Calculated properties

GGA-PBE gives NbWS4 in P-6m2, #187 ((0001) biaxial strain, ε = +0.5%) a theoretical E_g of 0.00 eV.

LDA gives rock salt zirconium monosulfide in Fm-3m, #225 an elastic constant C44 of 31.98 GPa, an isotropic Poisson ratio (VRH) of 0.315, a longitudinal acoustic velocity (polycrystalline average) of 6.371 km/s, a transverse elastic wave velocity in the polycrystal of 3.313 km/s and a Debye temperature from elastic wave velocities of 429.3 K.